Calculated properties

* α-cristobalite SiO₂(101) with a single-silanol density of 4.9 nm⁻², band of the bend of SH bonded to Hf (mixed with the torsion of OH bonded to Si; one mode per cell) at the reacting site after the step O-HfCl3* + H2S → O-HfCl2(SH)* + HCl (earlier: HfCl4 binds at O-H and loses Cl as HCl), 1.6 nm² per periodic cell: r2SCAN+rVV10 (remark: not checked against measurements; the product may have lower forms) infrared band strength per cell for out-of-plane polarisation 0.1 km/mol
* hydroxylated (1̄11) face of monoclinic-phase ZrO₂ with bridge-bonded OH at an areal density of 4.5 nm⁻², band of the bend of OH bonded to two Zr (one mode per cell) at the reacting site before the step O-H* + SiMe3(NMe2) → O-SiMe3* + HNMe2, 1.3 nm² per periodic cell: r2SCAN+rVV10 (remark: not checked against measurements) infrared band strength per cell for out-of-plane polarisation 6.4 km/mol
* hydroxylated α-Al2O3(0001), with 15.3 bridging OH per nm², band of the bend of OH bonded to two Al (the 2nd highest in wavenumber of 4 such; 2 modes per cell) at the reacting site before the step O-H* + O-MoF5* → (O)2MoF4* + HF (earlier: MoF6 binds at O-H and loses F as HF), 1.4 nm² cell: rev-vdW-DF2 (remark: not checked against measurements) infrared band strength per cell for out-of-plane polarisation 130 km/mol
* β-Si₃N₄(0001) with 6.0 OH/nm² and 6.0 NH/nm², band of the bend of NH bonded to two Si (mixed with the torsion of OH bonded to Si; bend of OH bonded to Si; the lower in wavenumber of 2 such; 9 modes per cell), 1.5 nm² per periodic cell: rev-vdW-DF2 (remark: not checked against measurements) infrared band strength per cell for out-of-plane polarisation 18 km/mol
* clean Si(111)-2×2 with adatoms, band of the Si-H stretch of SiH bonded to four Si (one mode per cell) at the reacting site after the step SiH3CH3(g) → SiH2CH3* + H* (at an adatom and the nearest rest atom (bare Si and bare Si)), 1.5 nm² per periodic cell: rev-vdW-DF2 (remark: not checked against measurements; the product may have lower forms) infrared band strength per cell for out-of-plane polarisation 53 km/mol
* Ru(0001), with a full layer of H in fcc hollows, band of the up-and-down vibration of H bonded to three Ru (16 modes per cell), 1.0 nm² per periodic cell: r2SCAN+rVV10 (remark: not checked against measurements) infrared band strength per cell for out-of-plane polarisation 2.0 km/mol
* otherwise H-terminated Ge(110), band of the scissor of AsH2 bonded to Ge (one mode per cell) at the reacting site after the step AsH3(g) → AsH2* + H* (at two bonded surface atoms (bare Ge and bare Ge)), 1.4 nm² per periodic cell: rev-vdW-DF2 (remark: not checked against measurements; the product may have lower forms) infrared band strength per cell for out-of-plane polarisation 0.1 km/mol
* uncovered (111) face of copper, band of the wag of CH2 bonded to C and S (mixed with the rock of CH3 bonded to C; one mode per cell) at the reacting site after the step EtSH → SEt* + H* (EtSH dissociates at a bond to H), 0.9 nm² per periodic cell: r2SCAN+rVV10 (remark: not checked against measurements; the product may have lower forms) infrared band strength per cell for out-of-plane polarisation 10 km/mol
* (101̄0) surface of AlN with one NH₂ group bonded to each outermost aluminum and one hydrogen atom to each outermost nitrogen, band of the scissor of NH2 bonded to Al (6 modes per cell), 0.9 nm² per periodic cell: DFT-PBEsol (remark: not checked against measurements; rough, from few k-points) sum of the two in-plane components of the infrared intensity per cell 8.1 km/mol
* Si0.5Ge0.5(100)-(2×1), with one H on each dimer atom, band of the antisymmetric C-H stretch of CH3 bonded to N (the higher in wavenumber of 2 such; 3 modes per cell) at the reacting site after the step Si-H* + Hf(NMe2)4 → Si-Hf(NMe2)3* + HNMe2, 1.2 nm² cell: DFT-PBEsol (remark: not checked against measurements; one random arrangement of the alloy; the product may have lower forms; rough, from few k-points) sum of the two in-plane components of the infrared intensity per cell 49 km/mol
* HfO₂(1̄11) (monoclinic, hydroxylated, terminal OH 2.3/nm², bridging OH 2.3/nm²), band of the bend of OH bonded to two Hf (the highest in wavenumber of 5 such; one mode per cell) at the reacting site after the step O-H* + HfI4 → O-HfI3* + HI, 1.3 nm² per periodic cell: DFT-PBEsol (remark: not checked against measurements; the product may have lower forms) infrared band strength per cell for out-of-plane polarisation 0.1 km/mol
* (101̄0) surface of GaN with one NH₂ group bonded to each outermost gallium and one hydrogen atom to each outermost nitrogen, band of the antisymmetric N-H stretch of weakly hydrogen-bonded NH2 bonded to Ga (6 modes per cell), 1.0 nm² per periodic cell: rev-vdW-DF2 (remark: not checked against measurements) infrared band strength per cell for out-of-plane polarisation 0.2 km/mol
* H-covered In0.5Ga0.5P(001)-2×2, band of the rock of PH2 bonded to P (one mode per cell) at the reacting site after the step PH3(g) + H* → PH2* + H2(g) (at a surface P atom; with one H on each dimer), 1.3 nm² per periodic cell: r2SCAN+rVV10 (remark: not checked against measurements; the product may have lower forms) infrared band strength per cell for out-of-plane polarisation 0.1 km/mol
* uncovered (110) face of molybdenum, band of the symmetric Mo-N stretch of NH2 bonded to two Mo (mixed with the skeletal bend at Mo bonded to 10 Mo and N; one mode per cell) at the reacting site after the step NH3 → NH2* + H* (NH3 dissociates at a bond to H), 1.1 nm² per periodic cell: DFT-PBEsol (remark: not checked against measurements; the product may have lower forms) infrared band strength per cell for out-of-plane polarisation 0.5 km/mol
* (0001)-oriented hexagonal La₂O₃ with a hydroxylated surface (OH coverage: 10.0 nm⁻²), band of the O-H stretch of hydrogen-bonded OH bonded to three La (one mode per cell), 1.2 nm² per periodic cell: DFT-PBEsol (remark: not checked against measurements; one of several forms of this termination) infrared band strength per cell for out-of-plane polarisation 14 km/mol